{"formula": "clean Ir(111) surface", "case": "surface Ir atom (bonded to 9 Ir, and to C and Co of the adsorbate; 0.2 Å above the adsorbate-free surface's top heavy atom) beside reacted Co(CO)3(NO) (split into C2CoNO3 (on Ir) and CO (on Ir)), coverage 0.98 per nm²", "xc": "r²SCAN ΔSCF on r²SCAN+rVV10 geometries", "remark": "its lab check passed, but had no case like this; other products may be lower", "core-level Ir 4f7/2 binding energy (from the Fermi level, calibrated to one measured line) [eV]": 60.71, "core-level Ir 4f7/2 binding-energy shift (relative to the substrate's own line) [eV]": -0.10, "initial-state part of the Ir 4f7/2 shift (relative to the substrate's own line) [eV]": -0.28, "final-state (screening) part of the Ir 4f7/2 shift (relative to the substrate's own line) [eV]": 0.18}